At the EAM (force field) level, CoNiCu$_2$ (P3m1, No. 156) shows a lowest q = 0 optical phonon frequency ν$_{opt}$ (minus sign if imaginary) of 84.52 1/cm.
At the PBEsol level, CsZnInCl$_6$ (P312, No. 149) shows a lowest q = 0 optical phonon frequency ν$_{opt}$ (minus sign if imaginary) of 44.26 1/cm.
At the MACE-MPA-0 (machine-learned potential) level, Ca3YHf2As6 (C2/m) shows a lowest q = 0 optical phonon frequency ν$_{opt}$ (minus sign if imaginary) of 70.87 1/cm.
At the PET-OMat-S (machine-learned potential) level, RhNi$_4$Cu$_4$ (I4/mmm, No. 139) shows a lowest q = 0 optical phonon frequency ν$_{opt}$ (minus sign if imaginary) of 144.3 1/cm.
At the SevenNet-0 (machine-learned potential) level, HfZrO (P3m1) shows a lowest q = 0 optical phonon frequency ν$_{opt}$ (minus sign if imaginary) of 83.07 1/cm.
According to PET-OMat-S (machine-learned potential), Y3MnAl3Si2 (P-62m) (remark: not the ground state) has a lowest q = 0 optical phonon frequency ν$_{opt}$ (minus sign if imaginary) of 127.6 1/cm.
At the MACE-MPA-0 (machine-learned potential) level, W5Cr (C2/m) shows a lowest q = 0 optical phonon frequency ν$_{opt}$ (minus sign if imaginary) of 123.9 1/cm.
According to PET-OMAD-S (machine-learned potential), MgIrAgIn (F-43m, No. 216) has a lowest q = 0 optical phonon frequency ν$_{opt}$ (minus sign if imaginary) of 95.57 1/cm.